DFT results

Q: What does rev-vdW-DF2 give for substitutional Zn on one Si site 0.5 Å below the Si-terminated (112) surface of tetragonal MoSi<sub>2</sub>?
A: The z(Zn) − z(top atoms of clean surface) is -0.15 angstrom, the deviation of the zinc atom from the regular lattice position is 0.32 angstrom, the r(Zn–nearest Si) is 2.49 angstrom, the r(Zn–nearest Mo) is 2.71 angstrom, the net Bader charge of Zn is 0.10 e and the max. host atom displacement is 0.24 angstrom.

Q: What does rev-vdW-DF2 give for the CHCHCCCHC/Ir(211) adsorption system?
A: The minimum bond length from adsorbed-species carbon to surface iridium is 1.87 angstrom, the largest C-C bond length inside the adsorbate is 1.46 angstrom and the d(C–H) in the adsorbate is 1.10 angstrom.

Q: What does ωB97M-V//ωB97X-D3(BJ) give for the gas-phase dissociative electron attachment e⁻ + GaH2(SiMe3) → GaH(SiMe3) + H⁻ (remark: not checked against measurements)?
A: The reaction threshold energy from thermochemistry at 0 K is 2.53 eV.

Q: What does transition-state theory on HSE06-D3(BJ)//r2SCAN+rVV10 give for the reaction [C5H9O2]* + MoCl5 → Cl* + [C5H9O2]MoCl4* at a full inhibitor layer of pivalic acid (bound by tBuCOOH + OH* → C5H9O2* + H2O; 3.6 per nm²) on amorphous Al2O3 with 7.2 OH per nm² (1.11 nm² cell, gas at 10 Pa) (remark: not checked against measurements; from a constrained structure, not a true saddle; its electronic state is in doubt; one patch of a glass that a learned potential made; the slab has a lower form; with estimated vibrations)?
A: The k<sub>B</sub> T² d ln k/dT for the reaction from the adsorbed state at 400 °C is 3.70 eV, the log10 k<sub>fwd</sub> (k<sub>fwd</sub> in s⁻¹, adsorbed reactant) at 400 °C is -17.4 and the log10 of the reaction probability per surface collision at 400 °C is -31.1.

Q: What does scalar-relativistic CCSD(T) give for an isolated pair of neutral Li and N atoms (lowest electronic state found, relative to the separate atoms) (remark: not checked against measurements)?
A: The interaction energy at a separation of 0.6 Å is 35.85 eV, the interaction energy at a separation of 0.7 Å is 23.03 eV, the interaction energy at a separation of 0.8 Å is 15.50 eV, the interaction energy at a separation of 0.9 Å is 10.45 eV, the interaction energy at a separation of 1 Å is 6.894 eV and the interaction energy at a separation of 1.1 Å is 4.440 eV.

Q: What does ωB97M-V//r2SCAN+rVV10 give for the reaction [C4H12NSi]* + Ru(chd)(CO)3 → [C4H12NSi]Ru(chd)(CO)2* + CO (Ru(chd)(CO)3 = tricarbonyl(1,3-cyclohexadiene)ruthenium) at a full inhibitor layer of bis(dimethylamino)dimethylsilane (bound by SiMe2(NMe2)2 + H* → SiC4H12N* + C2H7N; 2.1 per nm²), less one molecule per cell, on amorphous SiO<sub>2</sub> with 4.1×10¹⁴ OH/cm² (lateral cell area: 1.45 nm²) (remark: not checked against measurements; one patch of a glass that a learned potential made; the reference layer relaxed to a lower form; the slab has a lower form)?
A: The reaction energy from the separated reactants to the adsorbed products is 0.23 eV and the reaction energy between isolated reactants and isolated products is 0.41 eV.

Task: estimate the DFT (r2SCAN) result for Al3Sc (Pm-3m) (L12 structure, in shear on (111) along [11-2], other stresses relaxed).
Answer: minimum phonon frequency over q-points commensurate with a small supercell at a shear strain of 17.5% (excluding acoustic modes at Γ, imaginary given as negative) 1.41 THz

Task: estimate the PBEsol on HSE06 geometries result for carbon in an interstitial position (C<sub>i</sub>) in zinc-blende SiGe (an ordered alloy, charge -1, spin 1/2, about Cs symmetry, nucleus: Ge with 4 Si at 2.37 to 2.40 Å, 3.72 Å from the atom with the most spin, mean of 2 alike).
Answer: atomic spin population (Voronoi partitioning) 0.025 electrons

Q: What does transition-state theory on r2SCAN+rVV10 give for thiophene adsorbed on clean (111) facet of Cu (A = 0.88 nm², P = 10 Pa)?
A: The log10 of the equilibrium fractional coverage by the intact molecule at 250 °C, ignoring reactions is -4.3.

Task: estimate the LAK on r2SCAN geometries result for an H atom (neighbours In at 1.87 Å (which has 4 O), In at 2.10 Å (4 O); nearest O at 2.67 and 2.73 Å) at an O vacancy holding one H (charge +1; as H on metal; the missing O was bonded to 2 In and 1 Ga; nearest metals In at 2.1 Å, In at 2.4 Å, Zn at 2.6 Å, Ga at 2.7 Å and Zn at 3.1 Å) in amorphous multicomponent oxide with In, Ga and Zn cations in a mole ratio of 2:1:1 (remark: such values missed their lab check, which had only other elements; a learned potential made the glass).
Answer: C_Q(²H) 0.040 MHz and asymmetry parameter of the nuclear quadrupole interaction 0.42

Task: estimate the r2SCAN + T-matrix and Boltzmann transport result for cobalt replacing indium (Co<sub>In</sub>) in ZnInGaO<sub>4</sub> (#160) (ordered structure, neutral charge state, defect concentration 1×10²⁰ cm⁻³) (remark: this method missed its lab check; the real, disordered material conducts heat much less well).
Answer: mode-averaged phonon-defect scattering rate at ν = 0.5 THz 0.0085 ns⁻¹, mode-averaged phonon-defect scattering rate at ν = 1 THz 0.14 ns⁻¹, mode-averaged phonon-defect scattering rate at ν = 1.5 THz 0.72 ns⁻¹, mode-averaged phonon-defect scattering rate at ν = 2 THz 1.9 ns⁻¹, mode-averaged phonon-defect scattering rate at ν = 3 THz 28 ns⁻¹ and mode-averaged phonon-defect scattering rate at ν = 4 THz 34 ns⁻¹

Q: What does harmonic transition-state theory on RPBE//rev-vdW-DF2 give for the reaction Zr(CH3NCH2)(N(CH3)2)3* → Zr(N(CH3)2)3* + CH3NCH2* on Si-terminated ZrSi2(021) (axes c < a < b)?
A: The log10 of the rate constant of the forward reaction in s⁻¹ at 200 °C is 1.5, the log10 of the rate constant of the forward reaction in s⁻¹ at 300 °C is 3.6, the log10 of the rate constant of the forward reaction in s⁻¹ at 400 °C is 5.2 and the lg(k<sub>rev</sub>/s⁻¹) at 300 °C, site-normalised, unit coverages is 2.7.